Ta3WAl12 in Immm, orthorhombic, +2% (001) biaxial strain by DFT (r2SCAN) => largest Al–ligand distance in the first coordination shell 2.902 Å, out-of-plane strain normal to (001) -0.588 %
Ga2SSeTe in Pm by r2SCAN+D3(BJ) => density ρ 5.114 g/cm³, mean nearest-neighbor separation 2.409 Å, a 6.581 Å, cell parameter along the b axis 3.883 Å, length of lattice vector c 9.885 Å, angle β between the conventional lattice vectors a and c 103.6 degrees